Computed values

Crystal & Symmetry & System & Method & Remark & Total spin-up minus spin-down population of the O atoms [electrons] & Total spin-up minus spin-down population of the Pt atoms [electrons] & Total spin-up minus spin-down population of the Zr atoms [electrons] \\
\hline
monoclinic zirconium dioxide & P2_1/c & substitutional Pt on the Zr site, -3 charge state, S = 1/2, symmetry close to C1 & r2SCAN on HSE06 geometries & this charge is never the stable one & 0.31 & 0.61 & 0.08 \\